First-principles data

According to PBE, the (1 0 0) orthorhombic Ni2CuSn surface (Ama2, no. 40) (8.6 Å film) has an average distance from each atom to its closest neighbor of 2.558 Å, a slab thickness d between the centres of the outermost atoms of 6.879 Å and a minimum interatomic distance of 2.508 Å.